PBE predicts that MgLa6Zn (P4/mmm) has an electronic density of states near the Fermi level (within about 0.2 eV) of 1.167 states/eV per atom.
vdW-DF2 predicts that VSi3C4 (P3m1) (on the lattice of NbSi3C4) has an electronic density of states near the Fermi level (within about 0.2 eV) of 0.207 states/eV per atom, a spin polarisation in the vicinity of the Fermi level of 20.61 % and a highest spin magnetic moment among all atomic sites of 0.846 Bohr magnetons.
PBE gives ordered Zr0.5Hf0.5N (P4/mmm, no. 123) an electronic density of states near the Fermi level (within about 0.2 eV) of 0.312 states/eV per atom and an avg. Fermi velocity v_F of 10.11 10⁵ m/s.
WC gives YAlAs2 (P4/mmm) (remark: doubtful) an electronic density of states near the Fermi level (within about 0.2 eV) of 0.261 states/eV per atom.
PW91 gives MnCoB8 (P2/m, no. 10) (+3% (001) biaxial strain) an electronic density of states near the Fermi level (within about 0.2 eV) of 0.366 states/eV per atom, a spin polarisation in the vicinity of the Fermi level of 2.02 % and a highest spin magnetic moment among all atomic sites of 0.579 Bohr magnetons.
r2SCAN+D3(BJ) predicts that 4H-silver (P63/mmc, no. 194) has an electronic density of states near the Fermi level (within about 0.2 eV) of 0.262 states/eV per atom, an avg. Fermi velocity v_F of 14.34 10⁵ m/s and an energy relative to the R-3m phase of 0.63 meV atom⁻¹.
PBE gives TiMoC2 (R-3m) (-1.2% uniaxial strain along [0001]) an electronic density of states near the Fermi level (within about 0.2 eV) of 0.343 states/eV per atom, an avg. Fermi velocity v_F of 5.254 10⁵ m/s, an elastic strain energy of 2.193 meV atom⁻¹ and a tension-positive uniaxial stress of -5.508 GPa.
PBE+D3(BJ) gives 1T-TiSe2 (P-3m1) an electronic density of states near the Fermi level (within about 0.2 eV) of 0.312 states/eV per atom and an avg. Fermi velocity v_F of 4.180 10⁵ m/s.
AM05 predicts that AlB2-type zirconium diboride (P6/mmm, no. 191) (-2.4% (0001) biaxial strain) has an electronic density of states near the Fermi level (within about 0.2 eV) of 0.095 states/eV per atom, an elastic strain energy of 21.47 meV atom⁻¹ and a mean in-plane normal stress in the tension-positive convention of -14.82 GPa.
PBEsol gives Hf3Nb2C5 (R-3m, no. 166) an electronic density of states near the Fermi level (within about 0.2 eV) of 0.291 states/eV per atom.
PBEsol gives Mn2Cu3 (I4/mmm, no. 139) (uniaxial [100] strain of -1%) an electronic density of states near the Fermi level (within about 0.2 eV) of 0.631 states/eV per atom, a spin polarisation in the vicinity of the Fermi level of -42.35 %, a highest spin magnetic moment among all atomic sites of 3.450 Bohr magnetons, an elastic strain energy of -0.008 meV atom⁻¹ and a tension-positive uniaxial stress of 0.021 GPa.
PBE+D3(BJ) gives AuAg2In (Fm-3m, no. 225) (under an applied pressure of 12 GPa) an electronic density of states near the Fermi level (within about 0.2 eV) of 0.254 states/eV per atom and an avg. Fermi velocity v_F of 13.89 10⁵ m/s.
PBEsol predicts that Ru3Ni (Cmc21) has an electronic density of states near the Fermi level (within about 0.2 eV) of 1.089 states/eV per atom.
PBE predicts that PbCo2CO (Fmmm, no. 69) (with the lattice vectors of BaCo2CO) has an electronic density of states near the Fermi level (within about 0.2 eV) of 0.519 states/eV per atom, a spin polarisation in the vicinity of the Fermi level of -2.40 % and a highest spin magnetic moment among all atomic sites of 0.153 Bohr magnetons.
r2SCAN predicts that GeSn7 (P-43m) (-0.8% uniaxial strain along [110]) has an electronic density of states near the Fermi level (within about 0.2 eV) of 0.055 states/eV per atom, an elastic strain energy of 0.530 meV atom⁻¹ and a tension-positive uniaxial stress of -0.572 GPa.
LDA gives LaPt5 (P6/mmm, no. 191) (uniaxial [1-100] strain of -1.6%) (remark: doubtful) an electronic density of states near the Fermi level (within about 0.2 eV) of 0.721 states/eV per atom.
PBEsol gives Cd3SnS2Te2 (P4/mmm, no. 123) (under an applied pressure of 2 GPa) an electronic density of states near the Fermi level (within about 0.2 eV) of 0.183 states/eV per atom.
PBE predicts that inverse Heusler Mn2RuSi (remark: doubtful) has an electronic density of states near the Fermi level (within about 0.2 eV) of 0.335 states/eV per atom, an avg. Fermi velocity v_F of 2.320 10⁵ m/s, a spin polarisation in the vicinity of the Fermi level of 89.64 % and a highest spin magnetic moment among all atomic sites of 2.644 Bohr magnetons.
PBEsol+D3(BJ) predicts that NiAs-type SnCu (P63/mmc, no. 194) (uniaxial [0001] strain of +1%) has an electronic density of states near the Fermi level (within about 0.2 eV) of 0.324 states/eV per atom and an avg. Fermi velocity v_F of 11.10 10⁵ m/s.
PBEsol predicts that B2NSb (R3m, no. 160) has an electronic density of states near the Fermi level (within about 0.2 eV) of 0.206 states/eV per atom and an avg. Fermi velocity v_F of 4.847 10⁵ m/s.
r2SCAN+D4 predicts that In2BSb3 (Imm2) (+2.4% uniaxial strain along [001]) has an electronic density of states near the Fermi level (within about 0.2 eV) of 0.047 states/eV per atom.
rev-vdW-DF2 gives WC-type niobium nitride (+1.5% (0001) biaxial strain) an electronic density of states near the Fermi level (within about 0.2 eV) of 0.126 states/eV per atom, an elastic strain energy of 10.80 meV atom⁻¹ and a mean in-plane normal stress in the tension-positive convention of 10.34 GPa.
PBE gives δ′-dititanium nitride ((001) plane strained biaxially by +3%, remaining dimensions unchanged) an electronic density of states near the Fermi level (within about 0.2 eV) of 0.501 states/eV per atom, an elastic strain energy of 31.63 meV atom⁻¹ and a mean in-plane normal stress in the tension-positive convention of 12.36 GPa.
LDA predicts that fcc molybdenum has an electronic density of states near the Fermi level (within about 0.2 eV) of 1.204 states/eV per atom, an avg. Fermi velocity v_F of 5.724 10⁵ m/s and an energy relative to bcc of 438.7 meV atom⁻¹.